Simulation summary

[WC] hexagonal YCo3B2 (yttrium cobalt boride) (P6/mmm), on the lattice of ScCo3B2 (remark: doubtful): magnetic moment per atom = 0.00 μ_B/atom
[WC] cubic V-Pt compound VPt (Pm-3m): magnetic moment per atom = 1.03 μ_B/atom
[DFT (PBEsol)] Cd3MnSe4 (R3m) (remark: not the ground state): magnetic moment per atom = 0.62 μ_B/atom
[r²SCAN+rVV10] rhombohedral Zr-V-Fe compound Zr2VFe3 (R-3m), at 16 GPa (remark: doubtful): magnetic moment per atom = 0.57 μ_B/atom